Calculated properties

We ran r2SCAN on Pt2InTe3 (space group P-3m1) (pH: 0) and found that its OH adsorption potential (r2SCAN) is 0.43 V and its DFT-r2SCAN electrosorption valency of *OH is -0.90.